Task: estimate the r2SCAN result for Na2SnOsO6 in P-1, No. 2.
Answer: largest atom-resolved magnetic moment 0.41 Bohr magnetons and μ0M 0.00 T